Calculated properties

Compound	Space group	Functional	Remark	Energy of dissociatively adsorbed CO2 with adjacent fragments, using the r²SCAN functional [eV]
(103)-oriented BaCu2In5 surface	Immm, No. 71	DFT (r2SCAN)	on (103), C next to Cu, O to Ba and In	-0.38
(110)-oriented gallium antimonide surface	-	DFT (r2SCAN)	on (110), C next to Ga, O to Ga and Sb	0.97
(111)-oriented FeNi7 surface	Fm-3m, No. 225	DFT (r2SCAN)	on the FeNi3 side of (111), next to Fe and Ni	-0.63